Simulation summary

Q: What does PBEsol give for InP3N4 (Cm, #8)?
A: The average of the 3 shortest interatomic distances from the P site is 1.706 Å.